formula, system, theory, remark, result
"methylated amorphous SiO2 (a model of SiOCH), with 2.8 Si-CH3 and 1.4 OH per nm²", "reaction O-H* + Hf(MeCp)2Me2 → O-Hf(MeCp)Me2* + MeCpH (Hf(MeCp)2Me2 = dimethylbis(methylcyclopentadienyl)hafnium), 1.45 nm² cell, gas at 10 Pa", transition-state theory on r²SCAN+rVV10, this method missed its lab check on sticking probabilities; one patch of a glass that a learned potential made; the slab may have a lower form; with estimated vibrations, "log10 of the net rate per site in s⁻¹, ignoring competing reactions (150 °C) -8.5; log10 of the net rate per site in s⁻¹, ignoring competing reactions (250 °C) -7.4; log10 of the net rate per site in s⁻¹, ignoring competing reactions (350 °C) -6.6; log10 of the net rate per site in s⁻¹, ignoring competing reactions (450 °C) -6.0"
gas-phase fragmentation of the InCl2(NC4H8)⁻ anion to InCl(NC4H8)⁻ and atomic chlorine, ligand: pyrrolidino, ωB97M-V//ωB97X-D3(BJ), not checked against measurements, dissociation energy at 0 K 3.02 eV